Compound; Space group; Theory; Result; observed
ThTi2O6; P-31m; r²SCAN+rVV10; "crystallographic density D_x 6.28 g/cm^3; energy relative to competing phases 19 meV atom⁻¹; cohesive energy (E_coh) 7.35 eV atom⁻¹"; ThTi2O6 (β, brannerite, C2/m): density 6.08 g/cm³ (single crystal, from lattice constants, X-ray)
(NO2)BF4; R3m; the Bethe-Salpeter equation (on r²SCAN's bands); lowest singlet exciton binding energy from the Bethe–Salpeter equation 2.911 eV; -
RbAlS8; I-4; time-dependent LDA; energy of the dominant peak in the electron energy-loss spectrum from time-dependent DFT 19.1 eV; -
HfZr2Au; P42/mmc; phonons alone in PBEsol, at 300 K; electron MFP at 300 K 3.1 nm; -